First-principles data

formula	case	functional	remark	result
amorphous Si-O-C network in which 9% of the atoms are C and none are H (model stoichiometry Si42C10O64)	reaction Si-O + H2 → Si-H + H-O of one molecule with one Si-O bond, arithmetic mean across 3 typical bonds	r2SCAN+rVV10	barely checked against measurements; the glass is a bond-switching model; probably about 0.2 eV too low, to judge by coupled cluster on molecules; at some sites the attacked bond doesn't fully break	transition-state energy (relative to the free gas and the empty glass) 2.48 eV; activation barrier (from the molecule's lowest state beside the bond) 2.41 eV
HBr-adsorbed a-InGaZnO4 (1.7 HBr/nm², initially bare surface)	surface area of 1.16 nm² per cell	r2SCAN+rVV10	a rebuilt layer, which a real surface needn't reach; from a provisional projection; one patch of a glass that a learned potential made	mean ICOHP of the intact back bonds to O before the modification (surface Ga bonded to 1 Br of the added atoms) -5.54 eV; mean ICOHP of the intact back bonds to O after the modification (surface Ga bonded to 1 Br of the added atoms) -5.89 eV
gas-phase reaction P(OiPr)3 → PH(OiPr)2 + Me2CO	-	PBE0-D3(BJ)	not checked against measurements	activation enthalpy at 298 K (one step) 240.1 kJ/mol; activation entropy at 298 K and 1 bar (one step) -9 J/(mol K)
elementary step Al(C2H5)3Cl* → Al(C2H5)3* + Cl* on the Al-terminated (110) surface of γ-TiAl	-	RPBE//rev-vdW-DF2	only an estimate, as no saddle converged	activation barrier from the adsorbed reactant 0.66 eV